Sb₂Se₃ (space group Pnma), under uniaxial strain of +1% in the [010] direction by PBE+D3(BJ) => longest distance from Se to its first shell of neighbours 2.797 Å, mean transverse strain -0.337 %
W3MoSe8 (space group Pmm2), at 6 GPa by PBE+D3(BJ) => longest distance from Se to its first shell of neighbours 2.516 Å, change in volume -7.949 %
K2FeCoSe4 (space group C2), -1.2% biaxial strain in the (001) plane by DFT-PBE => longest distance from Se to its first shell of neighbours 2.332 Å, strain normal to the (001) plane 0.441 %
GaAsP₂Se₆ (space group P2₁), biaxially strained by -1% in the (100) plane by DFT-PBEsol => longest distance from Se to its first shell of neighbours 2.552 Å, strain normal to the (100) plane 0.413 %